1. B2 NiMn (Pm-3m): r2SCAN meta-GGA density of states N(E) averaged over approximately E<sub>F</sub> ± 0.4 eV 0.490 states/eV per atom, spin polarization ratio near the Fermi energy -37.23 %, maximum atom-resolved spin moment 3.857 μ_B
2. V<sub>3</sub>Pd<sub>2</sub> (I4/mmm), Ta on the vanadium site (13-fold site), 1 in every 15 substituted: r2SCAN-L density of states N(E) averaged over approximately E<sub>F</sub> ± 0.4 eV 0.900 states/eV per atom
3. MnPt<sub>2</sub>Ag (P2/m): r2SCAN+rVV10 density of states N(E) averaged over approximately E<sub>F</sub> ± 0.4 eV 0.473 states/eV per atom, maximum atom-resolved spin moment 4.078 μ_B
4. Ti<sub>5</sub>RuFe<sub>4</sub> (P4/mmm), Hf on the Ti site (site 1 of 3), 1 in every 20 substituted: MS-B86bl density of states N(E) averaged over approximately E<sub>F</sub> ± 0.4 eV 0.306 states/eV per atom
5. Li2CuAs (P-3m1), Cd substituting for Li, 1 in 36: r2SCAN+SOC density of states N(E) averaged over approximately E<sub>F</sub> ± 0.4 eV 0.068 states/eV per atom
6. Ti<sub>3</sub>Co (Cmcm): r2SCAN meta-GGA density of states N(E) averaged over approximately E<sub>F</sub> ± 0.4 eV 1.200 states/eV per atom
7. Y<sub>5</sub>Ge<sub>3</sub> (P6<sub>3</sub>/mcm), Li on the Ge site, 16.7% Li-doped: GGA-PBEsol density of states N(E) averaged over approximately E<sub>F</sub> ± 0.4 eV 0.845 states/eV per atom
8. ordered Hf<sub>0.25</sub>Zr<sub>0.75</sub>Si<sub>2</sub> (Cm): rSCAN density of states N(E) averaged over approximately E<sub>F</sub> ± 0.4 eV 0.269 states/eV per atom